We ran scalar-relativistic r2SCAN on an isolated pair of neutral F and Sr atoms (lowest electronic state found, relative to the separate atoms) (remark: not checked against measurements) and found that its interaction energy at a separation of 0.45 Å is 961.9 eV, its interaction energy at a separation of 0.5 Å is 719.0 eV, its interaction energy at a separation of 0.6 Å is 418.4 eV, its interaction energy at a separation of 0.7 Å is 243.3 eV, its interaction energy at a separation of 0.8 Å is 141.2 eV and its interaction energy at a separation of 0.9 Å is 82.86 eV.

We ran scalar-relativistic PBE0 on a neutral Be atom interacting with a neutral Ga atom in vacuum (state: lowest found, energy reference: free atoms) (remark: not checked against measurements) and found that its interaction energy at a separation of 0.35 Å is 709.0 eV, its interaction energy at a separation of 0.4 Å is 514.9 eV, its interaction energy at a separation of 0.45 Å is 382.6 eV, its interaction energy at a separation of 0.5 Å is 286.7 eV, its interaction energy at a separation of 0.6 Å is 162.8 eV and its interaction energy at a separation of 0.7 Å is 95.96 eV.

We ran scalar-relativistic CCSD(T) on a neutral Co atom interacting with a neutral Ni atom in vacuum (state: lowest found, energy reference: free atoms) (remark: not checked against measurements; less sure, as one determinant describes the pair poorly) and found that its interaction energy at a separation of 1 Å is 71.32 eV, its interaction energy at a separation of 1.3 Å is 14.66 eV, its interaction energy at a separation of 1.4 Å is 8.172 eV and its interaction energy at a separation of 1.6 Å is 2.153 eV.

We ran scalar-relativistic Hartree-Fock on a neutral Se atom interacting with a neutral In atom in vacuum (state: lowest found, energy reference: free atoms) (remark: not checked against measurements; the basis may hold a barely bound electron too tightly) and found that its interaction energy at a separation of 0.4 Å is 4815.0 eV.

When an isolated pair of neutral Mg and Br atoms (lowest electronic state found, relative to the separate atoms) is calculated with scalar-relativistic ωB97M-V (remark: not checked against measurements), the interaction energy at a separation of 0.2 Å is 8041.0 eV, the interaction energy at a separation of 0.25 Å is 5049.1 eV, the interaction energy at a separation of 0.3 Å is 3304.3 eV, the interaction energy at a separation of 0.35 Å is 2243.3 eV, the interaction energy at a separation of 0.4 Å is 1581.2 eV and the interaction energy at a separation of 0.45 Å is 1155.0 eV.

We ran scalar-relativistic Hartree-Fock on a neutral Zr atom interacting with a neutral Te atom in vacuum (state: lowest found, energy reference: free atoms) (remark: not checked against measurements) and found that its interaction energy at a separation of 0.35 Å is 8239.8 eV, its interaction energy at a separation of 0.4 Å is 5653.1 eV, its interaction energy at a separation of 0.45 Å is 4044.8 eV, its interaction energy at a separation of 0.5 Å is 3003.2 eV, its interaction energy at a separation of 0.6 Å is 1745.0 eV and its interaction energy at a separation of 0.7 Å is 1030.2 eV.

When an isolated pair of neutral K and Sn atoms (lowest electronic state found, relative to the separate atoms) is calculated with scalar-relativistic ωB97M-V (remark: not checked against measurements), the interaction energy at a separation of 0.25 Å is 9862.8 eV, the interaction energy at a separation of 0.3 Å is 6546.5 eV, the interaction energy at a separation of 0.35 Å is 4416.7 eV, the interaction energy at a separation of 0.4 Å is 3103.6 eV, the interaction energy at a separation of 0.45 Å is 2255.6 eV and the interaction energy at a separation of 0.5 Å is 1687.8 eV.

When an isolated pair of neutral Ba and Hg atoms (lowest electronic state found, relative to the separate atoms) is calculated with scalar-relativistic r2SCAN (remark: not checked against measurements), the interaction energy at a separation of 0.9 Å is 582.5 eV, the interaction energy at a separation of 1 Å is 367.3 eV, the interaction energy at a separation of 1.1 Å is 234.7 eV, the interaction energy at a separation of 1.2 Å is 152.8 eV, the interaction energy at a separation of 1.3 Å is 101.3 eV and the interaction energy at a separation of 1.4 Å is 68.26 eV.

When a neutral Ga atom interacting with a neutral Ba atom in vacuum (state: lowest found, energy reference: free atoms) is calculated with scalar-relativistic ωB97M-V (remark: not checked against measurements), the interaction energy at a separation of 0.7 Å is 812.3 eV, the interaction energy at a separation of 0.8 Å is 489.9 eV, the interaction energy at a separation of 0.9 Å is 300.4 eV, the interaction energy at a separation of 1 Å is 191.3 eV, the interaction energy at a separation of 1.1 Å is 126.6 eV and the interaction energy at a separation of 1.2 Å is 85.97 eV.

When an isolated pair of neutral Na and Se atoms (lowest electronic state found, relative to the separate atoms) is calculated with scalar-relativistic LDA (remark: not checked against measurements), the interaction energy at a separation of 0.5 Å is 757.3 eV, the interaction energy at a separation of 0.6 Å is 443.3 eV, the interaction energy at a separation of 0.7 Å is 261.0 eV, the interaction energy at a separation of 0.8 Å is 153.9 eV, the interaction energy at a separation of 0.9 Å is 93.24 eV and the interaction energy at a separation of 1 Å is 58.47 eV.

We ran scalar-relativistic PBE0 on the Te–Te pair (neutral atoms, isolated) (state: lowest found, energy reference: free atoms) (remark: not checked against measurements) and found that its interaction energy at a separation of 1.4 Å is 61.97 eV, its interaction energy at a separation of 1.5 Å is 41.79 eV, its interaction energy at a separation of 1.6 Å is 27.65 eV, its interaction energy at a separation of 1.8 Å is 10.59 eV, its interaction energy at a separation of 2 Å is 2.267 eV and its interaction energy at a separation of 2.2 Å is -1.470 eV.

We ran scalar-relativistic ωB97M-V on a neutral Be atom interacting with a neutral W atom in vacuum (state: lowest found, energy reference: free atoms) (remark: not checked against measurements; lacks spin-orbit coupling, which matters here) and found that its interaction energy at a separation of 0.7 Å is 158.6 eV, its interaction energy at a separation of 0.8 Å is 95.87 eV, its interaction energy at a separation of 0.9 Å is 58.42 eV, its interaction energy at a separation of 1 Å is 36.09 eV, its interaction energy at a separation of 1.1 Å is 22.88 eV and its interaction energy at a separation of 1.2 Å is 15.11 eV.